First-principles data

## clean InP(001)-2×4 with mixed dimers, reaction GeH4(g) → GeH3* + H* (dissociative adsorption; GeH3 goes to the In atom and H to the P atom) at the two atoms of one dimer (bare In and bare P), 2.77 nm² cell
r²SCAN+rVV10 results
saddle-point distance R(Ge···In) of the bond formed in the reaction: 2.90 Å
saddle-point distance R(H···P) of the bond formed in the reaction: 1.78 Å
saddle-point distance R(Ge···H) of the bond broken in the reaction: 1.87 Å
saddle-point imaginary-mode frequency (lower bound): 877 cm⁻¹